Simulation summary

We ran r²SCAN on HSE06 geometries on Mn_Si in beta-Si₃N₄ (P6₃/m) (charge 0, spin 3/2, about Cs symmetry, nucleus: Si with 4 N at 1.73 to 1.75 Å, 3.1 Å from the atom with the most spin, mean of 2 alike) (remark: the isotropic part lacks core polarization) and found that its ²⁹Si isotropic hf coupling (A_xx + A_yy + A_zz)/3 is -9.21 MHz and its ²⁹Si anisotropic HFCC A_aniso (A∥ = A_iso + 2A_aniso) is -0.95 MHz.